| crystal | symmetry | functional | θ$_D$ from the mean sound velocity [K] |
|---|---|---|---|
| CuAl$_2$S$_3$Br | No. 8 | PET-MAD-S 1.6 (machine-learned potential) | 332.9 |
| Al3BP3As | Pmm2 | PET-OMat-S (machine-learned potential) | 539.7 |